First-principles data

monoclinic indium gallium zinc oxide in P2/m, Li-Li pair (Li(Zn)–Li(Zn)), cation-ordered cell, M = 1 μB at charge +1, M = 0 μB at charge 0 by DD-r²SCAN (remark: such values missed their lab check) → effective phonon energy at charge +1, +1/0 configuration coordinate 24 meV, reorganization energy in charge state 0, from the optimized geometry of charge state +1 1.40 eV, Huang–Rhys factor S for relaxation in charge state 0 from the geometry of charge state +1 46, effective phonon energy at charge 0, +1/0 configuration coordinate 27 meV, FWHM at 0 K of the luminescence from electron capture by a centre of charge +1 0.46 eV
zinc-blende ZnS in F-43m, P on S's site, net spin 0 μB at charge +3 and 1 μB at charge +2 by DD-r²SCAN (remark: it has rearranged away from the named sites; one charge is never the lowest (negative U); one vibration describes it poorly; such values missed their lab check) → effective phonon energy at charge +3, +3/+2 configuration coordinate 32 meV, Huang–Rhys factor S for relaxation in charge state +2 from the geometry of charge state +3 100, effective phonon energy at charge +2, +3/+2 configuration coordinate 23 meV, FWHM at 0 K of the luminescence from electron capture by a centre of charge +3 0.35 eV
magnesium monoxide, Fe incorporated on the Mg sublattice, net magnetization 4 μB (q = +2), 5 μB (q = +1) by r2SCAN (remark: such values missed their lab check) → effective phonon energy at charge +2, +2/+1 configuration coordinate 56 meV, reorganization energy in charge state +1, from the optimized geometry of charge state +2 1.37 eV, Huang–Rhys factor S for relaxation in charge state +1 from the geometry of charge state +2 21, effective phonon energy at charge +1, +2/+1 configuration coordinate 59 meV, FWHM at 0 K of the luminescence from electron capture by a centre of charge +2 0.76 eV
gallium mononitride, In-Zn pair (In(Ga)–Zn(Ga)), net magnetization 1 μB (q = 0), 0 μB (q = -1) by DD-r²SCAN (remark: such values missed their lab check) → effective phonon energy at charge 0, 0/-1 configuration coordinate 27 meV, reorganization energy in charge state -1, from the optimized geometry of charge state 0 0.61 eV, Huang–Rhys factor S for relaxation in charge state -1 from the geometry of charge state 0 13, effective phonon energy at charge -1, 0/-1 configuration coordinate 39 meV, FWHM at 0 K of the luminescence from electron capture by a centre of charge 0 0.44 eV
2H-tungsten(IV) selenide, P incorporated on the Se sublattice, net magnetization 1 μB (q = 0), 0 μB (q = -1) by HISS (remark: such values missed their lab check) → effective phonon energy at charge 0, 0/-1 configuration coordinate 14 meV, reorganization energy in charge state -1, from the optimized geometry of charge state 0 0.04 eV, Huang–Rhys factor S for relaxation in charge state -1 from the geometry of charge state 0 2.2, effective phonon energy at charge -1, 0/-1 configuration coordinate 19 meV, FWHM at 0 K of the luminescence from electron capture by a centre of charge 0 0.08 eV
rutile titanium(IV) oxide in P42/mnm, Fe incorporated on the Ti sublattice, net magnetization 3 μB (q = +1), 4 μB (q = 0) by DD-r²SCAN (remark: one charge is never the lowest (negative U); the spin is unsure; depends on the cell's size; such values missed their lab check) → effective phonon energy at charge +1, +1/0 configuration coordinate 25 meV, reorganization energy in charge state 0, from the optimized geometry of charge state +1 1.20 eV, Huang–Rhys factor S for relaxation in charge state 0 from the geometry of charge state +1 35, effective phonon energy at charge 0, +1/0 configuration coordinate 29 meV, FWHM at 0 K of the luminescence from electron capture by a centre of charge +1 0.53 eV
rutile germanium(IV) oxide, Y incorporated on the Ge sublattice, net magnetization 2 μB (q = +1), 1 μB (q = 0) by HISS (remark: such values missed their lab check) → effective phonon energy at charge +1, +1/0 configuration coordinate 35 meV, reorganization energy in charge state 0, from the optimized geometry of charge state +1 1.59 eV, Huang–Rhys factor S for relaxation in charge state 0 from the geometry of charge state +1 36, effective phonon energy at charge 0, +1/0 configuration coordinate 39 meV, FWHM at 0 K of the luminescence from electron capture by a centre of charge +1 0.64 eV
β-Ga2O3 in C2/m, Ca on Ga's site next to interstitial H, on the Ga site with 6 O neighbours at a mean 2.00 Å, net spin 1 μB at charge +1 and 0 μB at charge 0 by HSE06 (remark: such values missed their lab check) → effective phonon energy at charge +1, +1/0 configuration coordinate 29 meV, reorganization energy in charge state 0, from the optimized geometry of charge state +1 1.31 eV, Huang–Rhys factor S for relaxation in charge state 0 from the geometry of charge state +1 33, effective phonon energy at charge 0, +1/0 configuration coordinate 35 meV, FWHM at 0 K of the luminescence from electron capture by a centre of charge +1 0.57 eV
rhombohedral LaAlO3 in R-3c, Sc on Al's site, net spin 1 μB at charge +1 and 0 μB at charge 0 by HSE06 (remark: such values missed their lab check) → effective phonon energy at charge +1, +1/0 configuration coordinate 27 meV, reorganization energy in charge state 0, from the optimized geometry of charge state +1 1.17 eV, Huang–Rhys factor S for relaxation in charge state 0 from the geometry of charge state +1 29, effective phonon energy at charge 0, +1/0 configuration coordinate 35 meV, FWHM at 0 K of the luminescence from electron capture by a centre of charge +1 0.59 eV
monoclinic ZrO2 in P21/c, Y on Zr's site, net spin 1 μB at charge 0 and 0 μB at charge -1 by HSE06 (remark: the same atoms are lower as another defect; such values missed their lab check) → effective phonon energy at charge 0, 0/-1 configuration coordinate 31 meV, reorganization energy in charge state -1, from the optimized geometry of charge state 0 1.28 eV, Huang–Rhys factor S for relaxation in charge state -1 from the geometry of charge state 0 31, effective phonon energy at charge -1, 0/-1 configuration coordinate 36 meV, FWHM at 0 K of the luminescence from electron capture by a centre of charge 0 0.57 eV